Calculated properties

interstitial oxygen in amorphous indium gallium zinc oxide (In:Ga:Zn = 2:3:1), site relaxing to an O–O peroxide dimer in the 0 charge state, with two In neighbors at 2.13 and 2.19 Å on one end, Ga at 2.00 Å and Zn at 2.01 Å on the other | DD-PBE0 (remark: a learned potential made the glass; not checked against measurements, and a related check on crystals missed; a single hole may be bound too weakly; one site in one model) | effective U parameter (correlation energy) -1.63 eV
C49 ZrSi2 | PBEsol + Boltzmann transport (remark: the same calculation in r2SCAN missed its lab check) | phonon-limited electrical resistivity along a at 673 K 34.7 uOhm cm | phonon-limited electrical resistivity along b at 673 K 81.8 uOhm cm | ρph along the c axis at 673 K 29.4 uOhm cm | directionally averaged electron-phonon resistivity at 673 K 40.0 uOhm cm
electron attachment to an isolated Pd(OH)2 molecule with dissociation into neutral Pd(OH) and the OH⁻ anion | ωB97M-V//ωB97X-D3(BJ) (remark: not checked against measurements) | thermochemical onset at 0 K 0.62 eV
GaN(0001) with a full mixed monolayer on the first-layer Ga atoms (75% NH2, 25% NH3), band of the N-H stretch of hydrogen-bonded NH3 bonded to Ga (mixed with the N-H stretch of hydrogen-bonded NH2 bonded to Ga; the highest in wavenumber of 3 such; 3 modes per cell), supercell cross-section 1.0 nm² | rev-vdW-DF2 (remark: not checked against measurements; the slab has an unscreened polarization field) | IR band intensity per simulation cell (electric field along the surface normal) 0.5 km/mol
clean molybdenum (110) surface, reaction Hf(NMe2)4 → Hf(NMe2)3* + NMe2* (Hf(NMe2)4 = tetrakis(dimethylamido)hafnium) at a full inhibitor layer of trimethoxy(propyl)silane (bound by Si(nPr)(OMe)3 → SiC5H13O2* + CH2O* + ½ H2; 2.0 per nm²), simulation cell cross-section 1.54 nm² | rev-vdW-DF2//r²SCAN+rVV10 (remark: not checked against measurements; the inhibitors move aside, over an unknown barrier) | reaction energy with the products still adsorbed, referenced to the separated reactants 0.08 eV
Σ7 (111) twist grain boundary in fcc Au | r2SCAN (remark: not checked against measurements) | work of separation per unit area 1.62 J m-2
amorphous InGaZnO4, O atom (bonded to 3 Ga; 3.08 Å from the defect) at an O vacancy (charge +2; the missing O was bonded to 1 In, 1 Ga and 1 Zn; nearest metals In at 1.7 Å, Zn at 2.1 Å, Zn at 3.0 Å, Ga at 3.1 Å and Ga at 3.4 Å) | HSE06 on r²SCAN geometries (remark: such values missed their lab check; a learned potential made the glass; includes a lasting rearrangement of the glass) | ¹⁷O C_Q 5.82 MHz
TiN(100) (clean surface), reaction Mo(C6H6)2 → C12H11Mo* + H* (by C-H scission, on the surface's metal atoms) at a full inhibitor layer of bis(dimethylamino)dimethylsilane (bound by SiMe2(NMe2)2 → SiC4H12N* + C2H6N*; 1.1 per nm²), less one molecule per cell,, simulation cell cross-section 1.78 nm² | r²SCAN+rVV10 (remark: not checked against measurements; a structure isn't fully relaxed; its electronic state is in doubt) | energy of the transition state with respect to the separated reactants 0.63 eV | transition-state destabilization by the inhibitor (positive if raised), inhibited minus uninhibited surface at their respective best sites 0.31 eV | reaction energy with the products still adsorbed, referenced to the separated reactants -0.53 eV
aqueous-phase ligand exchange [Cd(H2O)7]²⁺ + C3H2O4²⁻ → [Cd(C3H2O4)(H2O)6] + H2O, ligand, in any protonation state: malonate | r²SCAN-D4/SMD//B3LYP-D4 with 12 explicit outer waters (remark: the same calculation in ωB97M-V/SMD missed its lab check; the method's mean absolute error on like measurements is 1.9 log units) | log₁₀ K_bind (25 °C) 2.7
reaction NH3* → NH2* + H* on Ru(0001) precovered with 0.6 cymene per nm², 1.59 nm² cell, cymene: p-cymene | r²SCAN+rVV10//rev-vdW-DF2 (remark: the same calculation in rev-vdW-DF2 missed its lab check on clean surfaces' barriers; the clean surface's cell may differ in width) | coverage-induced shift of the transition-state energy from its clean-surface value, both relative to the gas phase 0.28 eV
substitutional Al on Rh sites at the RhAl(110)/O-terminated α-quartz SiO2(0001) coincidence interface, one antisite atom per 1.25 nm², 10:6 coincidence of surface cells, 0° rotation, SiO2 strained by 0.9% and -1.1% | r2SCAN (remark: not checked against measurements; an idealized interface, with no sites tried inside the SiO2; the partner has distorted) | energy of the solute at its most stable segregation site minus that on a substitutional site in bulk RhAl -5.65 eV
gas-phase dissociative ionization e⁻ + GeMe(CF3) → GeMe⁺ + CF3 + 2 e⁻ | CCSD(T)//ωB97X-D3(BJ) (remark: not checked against measurements) | thermochemical onset at 0 K 9.84 eV
a-InZnO (In:Zn = 1:3), O atom (bonded to 3 Zn; 3.32 Å from the defect) at interstitial H (charge -1; as H on metal; nearest metals Zn at 1.7 Å, Zn at 1.7 Å, Zn at 2.6 Å, Zn at 2.6 Å and Zn at 2.7 Å) | r2SCAN (remark: such values missed their lab check; a learned potential made the glass; usually not the lowest form at this charge; the sign means little, as η is near 1) | ¹⁷O C_Q -4.05 MHz | electric field gradient asymmetry parameter 1
a stack of amorphous Al2O3 between Ru(0001) electrodes, interface 1 | LAK (remark: one small model of the interface; the same calculation in HSE06 failed its lab check) | barrier for electron emission from the metal Fermi level to the oxide conduction band edge 2.05 eV
clean cobalt (0001) surface, reaction Ru(EtCp)2 → Ru(EtCp)* + EtCp* (Ru(EtCp)2 = bis(ethylcyclopentadienyl)ruthenium) at a full inhibitor layer of acetic acid (bound by AcOH → C2H3O2* + ½ H2; 6.8 per nm²), simulation cell cross-section 1.47 nm² | rev-vdW-DF2//r²SCAN+rVV10 (remark: not checked against measurements; a structure isn't fully relaxed; a surface atom is drawn up, over an unknown barrier; from a constrained structure, not a true saddle) | energy of the transition state with respect to the separated reactants 4.99 eV | Ea from the adsorbed state 5.56 eV | transition-state destabilization by the inhibitor (positive if raised), inhibited minus uninhibited surface at their respective best sites 5.37 eV
8-formula-unit anatase TiO2 cell containing 2 Lu_Ti and 1 oxygen vacancy (V_O), stress-free P1 structure, lowest-energy arrangement identified, parent anatase axes, a ≤ b | PBEsol (remark: the same calculation in PBEsol on the r2SCAN+rVV10 structure missed its lab check; the anatase cell is probably only metastable; the anatase cell is partly reconstructed) | electronic contribution to the permittivity along a 5.24 | optical dielectric constant along the b axis 5.11 | ε∞ (E ∥ c) 5.29